Crystal, Symmetry, System, Method, Remark, Ideal strength in uniaxial strain (first peak of the true stress) [GPa], Engineering tensile strain at the peak stress [%]
RuSi, Pm-3m, "in uniaxial strain normal to (100), lateral lattice held", RPBE, not checked against measurements; in r2SCAN an instability sets in before the peak, 42.4, 39